DFT results

[hybrid DFT (HSE06)] Na2AlH5 (P4/mmm), +3.6% biaxial strain in the (110) plane, other dimensions held: onset of strong absorption (10 per μm) = 5.577 eV, reflectance at 589 nm = 6.501 %, refractive index at 589 nm = 1.684, extinction coefficient at 589 nm = 0.000, refractive index at 193 nm = 2.155, extinction coefficient at 193 nm = 0.530
[SCAN+rVV10] trigonal Se (P3121), +4.5% shear strain between [11-20] and [0001] (remark: doubtful: it relaxed to a cell whose proportions differ from the given one's by over 8%): onset of strong absorption (10 per μm) = 1.621 eV, reflectance at 589 nm = 34.87 %, refractive index at 589 nm = 3.778, extinction coefficient at 589 nm = 0.609, refractive index at 193 nm = 1.646, extinction coefficient at 193 nm = 1.278 [measured: unstrained Se (P3121): refractive index 3 (at 589 nm, in the basal plane, uniaxial form)]
[DFT (r2SCAN)] YLuH2O2S2 (Pm): onset of strong absorption (10 per μm) = 4.027 eV, reflectance at 589 nm = 15.52 %, refractive index at 589 nm = 2.300, extinction coefficient at 589 nm = 0.000, refractive index at 193 nm = 2.218, extinction coefficient at 193 nm = 1.317
[HSE06+D3(BJ)] LuInS3 (Cmc21), on the lattice of ScInS3: onset of strong absorption (10 per μm) = 4.001 eV, reflectance at 589 nm = 18.71 %, refractive index at 589 nm = 2.524, extinction coefficient at 589 nm = 0.000, refractive index at 193 nm = 2.299, extinction coefficient at 193 nm = 1.500